DFT results

Formula & Case & Theory & Lowest Wiberg bond order from Hf to the ligand's O & Highest Wiberg bond order from Hf to the ligand's O & Smallest Hf–O(hydroxide) Wiberg bond index (WBI) & Largest Wiberg index between hafnium and any coordinated OH⁻ & Hf–O(H2O) WBI \\
\hline
[Hf(H$_3$SiO$_4$)$_2$(OH)$_2$(H$_2$O)$_2$] in water & octahedral, singlet, ligand bound by 2 O, protonated at O ×6; ligand, in any protonation state: silicate & ωB97M-V/SMD//B3LYP-D4 with no outer waters & 0.63 & 0.74 & 0.75 & 0.83 & 0.33 \\